First-principles data

crystal, symmetry, method, Δn, refractive index (RI)
KSc2F7, "Cmmm, No. 65", "HSE06, of the electrons alone, at long wavelengths", 0.027, 1.474